1. CrB-type LuGa: r²SCAN magnetisation 0.051 T, spin polarisation at Fermi level 25 %
2. LaNi5Sn2 (Immm): r²SCAN permittivity at 633 nm (ε1) -4.6, permittivity at 633 nm (ε2) 13
3. Cs3Tm(PO4)2 (#164): r²SCAN electron effective mass 0.52 electron masses
4. MgIn2GeO6 (#146): HSE computed least direct gap 3.79 eV, computed band gap with spin-orbit coupling 3.76 eV
5. VNi2Pt2 (#12): r²SCAN electrons per atom (filled shells, V 3d) 3.9, band centre from the Fermi level (filled shells, V 3d) -2.37 eV, electrons per atom (filled shells, Ni 3d) 8.8, band centre from the Fermi level (filled shells, Ni 3d) -1.91 eV, electrons per atom (filled shells, Pt 5d) 8.9, band centre from the Fermi level (filled shells, Pt 5d) -4.11 eV
6. Sr6Sn2ON (#225): r²SCAN+rVV10 states at Fermi level with spin-orbit coupling 0.45 per eV per atom
7. CsNaNp2Cl8 (C2/m): r²SCAN+rVV10 shifted to the HSE06 gap refractive index at long wavelengths 1.76, electronic permittivity 3.11, refractive index at 589 nm 1.79, birefringence at long wavelengths 0.008, birefringence at 589 nm 0.009, Abbe number 38
8. Cr5(PO4)4 (P-1): r²SCAN+U volume 12.0 Å³ per atom
9. RbLi2MnCl6 (#1): r²SCAN+U+rVV10 mean Bader charge (Rb) 0.87 e, mean Bader charge (Li) 0.91 e, mean Bader charge (Mn) 1.61 e, mean Bader charge (Cl) -0.72 e
10. SrCaS2 (#129): HSE computed band gap 3.39 eV
11. GdErO2Se (#156): r²SCAN electron density of states mass 1.0 m_e, effective density of conduction states at 300 K 2.5e+19 per cm³, distance to the next conduction band of its spin 0.07 eV, hole mass 0.82 m_e, hole density of states mass 2.1 m_e, effective density of valence states at 300 K 7.5e+19 per cm³
12. Mg2CoGe (P63/mmc): r²SCAN plasma frequency 4.21 eV, rms Fermi velocity 6.46 ×10⁵ m/s, resistivity times mean free path 18.5 ×10⁻¹⁶ Ω m², lowest plasma frequency 0.75 eV, highest plasma frequency 5.13 eV, resistivity times mean free path along best axis 12.5 ×10⁻¹⁶ Ω m²
13. TaFe4Pd (#216): r²SCAN mean Bader basin volume (Ta) 14.4 Å³, mean Bader basin volume (Fe) 11.8 Å³, mean Bader basin volume (Pd) 17.1 Å³
14. YHf4Ru5 (#123): r²SCAN plasma frequency 4.31 eV, rms Fermi velocity 7.44 ×10⁵ m/s, resistivity times mean free path 20.5 ×10⁻¹⁶ Ω m², lowest plasma frequency 3.80 eV, highest plasma frequency 4.54 eV, resistivity times mean free path along best axis 18.6 ×10⁻¹⁶ Ω m²
15. LaAuGa (#187): r²SCAN nearest neighbours (Au–Ga) 2.69 Å, nearest neighbours (La–Ga) 3.17 Å, nearest neighbours (La–Au) 3.26 Å
16. AgMnBrCl6 (#5): r²SCAN+U+rVV10 formation energy -0.68 eV per atom
17. Pd9CuAl2 (#123): r²SCAN interband ε2 (0.5 eV) 108, interband ε2 (0.75 eV) 64, interband ε2 (1 eV) 38, interband ε2 (1.25 eV) 27, interband ε2 (1.5 eV) 25, interband ε2 (2 eV) 22
18. PdCr3S6 (#148): r²SCAN mean Bader charge (Pd) 0.58 e, mean Bader charge (Cr) 1.39 e, mean Bader charge (S) -0.79 e
19. MnNi2 (#12): r²SCAN electrons per atom (filled shells, Mn 3d) 5.7, band centre from the Fermi level (filled shells, Mn 3d) -2.59 eV, electrons per atom (filled shells, Ni 3d) 8.8, band centre from the Fermi level (filled shells, Ni 3d) -2.16 eV
20. C16H12N6S4Zn (#2): r²SCAN+rVV10 volume 12.1 Å³ per atom
21. Zr6Ni16Al7 (Fm-3m): r²SCAN states at the Fermi level 0.71 per eV per atom
22. Ag4Au4Ge (#139): r²SCAN interband ε2 (3 eV) 6.9, interband ε2 (5 eV) 4.5
23. BaMg4Ag (Pmma): r²SCAN formation energy -0.12 eV per atom
24. Ca2Rh3PdSb4 (#115): r²SCAN electrons per atom (filled shells, Rh 4d) 8.6, band centre from the Fermi level (filled shells, Rh 4d) -2.64 eV, electrons per atom (filled shells, Pd 4d) 9.4, band centre from the Fermi level (filled shells, Pd 4d) -3.47 eV, electrons per atom (filled shells, Sb 5s) 1.6, band centre from the Fermi level (filled shells, Sb 5s) -10.14 eV
25. Pb2ZnPuO8 (#12): r²SCAN distance to the next valence band of its spin 0.37 eV
26. Dy2Te4SO14 (#2): r²SCAN (remark: 4f levels left out) computed least direct gap slope with log volume 0.71 eV, hydrostatic bulk modulus 51.3 GPa
27. Ti5Sb3N (P63/mcm): r²SCAN electrons per atom (filled shells, Ti 3d) 3.0, band centre from the Fermi level (filled shells, Ti 3d) -2.09 eV, electrons per atom (filled shells, Sb 5s) 1.5, band centre from the Fermi level (filled shells, Sb 5s) -10.72 eV, electrons per atom (filled shells, Sb 5p) 3.7, band centre from the Fermi level (filled shells, Sb 5p) -4.15 eV
28. CsInUBr6 (#163): r²SCAN+U hole mass (in the ab plane) 3.2 m_e
29. La2Pd4Ga3 (#64): r²SCAN interband ε2 (3 eV) 12, interband ε2 (5 eV) 8.4
30. Cs2KCu2Br7 (#139): r²SCAN+rVV10 computed band gap 0.00 eV
31. CaPtAu2Ga4 (#166): r²SCAN states at Fermi level with spin-orbit coupling 0.37 per eV per atom
32. CsCuRhF6 (#74): r²SCAN shifted to the HSE06 gap refractive index at 589 nm (along a) 1.70, refractive index at 589 nm (along b) 1.69, refractive index at 589 nm (along c) 1.68